Simulation summary

DFT (LDA) run on MgPb4Se4Te (#87) finished: calculated band gap = 0.72 eV
DFT-PBEsol run on CsKLi2Se2 (#99) finished: directionally averaged hole effective mass (harmonic mean) = 0.873 m_0, Voigt–Reuss–Hill shear modulus = 11.67 GPa, E_VRH = 29.17 GPa, C11 = 45.22 GPa, C12 = 8.47 GPa